Simulation summary

Crystal & Space group & Case & Functional & Result \\
\hline
SrSnIrO6 & P-31c & at 300 K & DFT-r2SCAN & lattice thermal conductivity (a) 6.5 W/(m K); lattice thermal conductivity (b) 6.5 W/(m K); lattice thermal conductivity (c) 3.4 W/(m K) \\
NiGd$_{6}$Te$_{2}$ & P$\bar{6}$2m & - & r2SCAN+rVV10 & mean on site force constant (Gd) 79 N/m; mean on site force constant (Ni) 48 N/m; mean on site force constant (Te) 90 N/m \\
Cr$_{4}$CoZnO$_{8}$ & F$\bar{4}$3m & - & r2SCAN+U & calculated least direct gap 2.94 eV \\
Tl$_{2}$GeO$_{3}$ & Cmc2$_{1}$ & 300 K & r2SCAN+rVV10 & lattice thermal conductivity (c) 1.7 W/(m K) \\